DFT results

We ran DD-r2SCANH on a Br substitutional on O (6-fold site) in CsNaTiO3 in #63 (sublattice concentration 1/24) and found that its calculated ε(lowest unoccupied) − ε(highest occupied) is 3.966 eV, its M_tot per cell is 1 μ_B and its highest spin magnetic moment among all atomic sites is 0.795 μ_B.

We ran r2SCAN+rVV10 on the (11-20) SrNiH6 surface in #166 (11.6 Å thick film) and found that its surface formation energy is 0.78 J/m^2.

Experimentally, ZnS (F-43m) has a band gap of 3.7 eV (zinc blende). We ran DD-RSH-CAM on zinc blende ZnS and found that its calculated width of the largest electronic gap close to E_F is 4.150 eV and its calculated ε(lowest unoccupied) − ε(highest occupied) is 4.150 eV.

When the (10-10) In2AlAs3 surface in #164 (10.2 Å thick film) is calculated with DFT-LDA (remark: doubtful: it includes the strain energy of another functional's geometry), the surface formation energy is 0.80 J/m^2.

We ran PET-MAD-S 1.6 (machine-learned potential) on a Sn substitutional on Zn in SrAu3Zn2 in #191 (sublattice concentration 1/12) and found that its ΔE_sub is 0.47 eV.

We ran GGA-PBEsol on a neutral C interstitial in Cr3As in #223 (32 atoms/cell) and found that its DOS near E_F (about ±0.4 eV) is 0.917 states/eV per atom.

When a neutral vacancy on the Mg sublattice (site 1 of 3) in Mg3Cd2ZnSe6 in #156 (48 atoms/cell) is calculated with GGA-PBEsol (remark: doubtful: the moment doesn't fit the electron count, so bands are partly filled on this k-mesh), the M_tot per cell is 1.555 μ_B and the highest spin magnetic moment among all atomic sites is 0.294 μ_B.

We ran HSE on an In substitutional on Ag (4-fold site) in Ba2Ag3GaSn4 in #115 (sublattice concentration 1/12) and found that its ΔE_sub is -0.33 eV.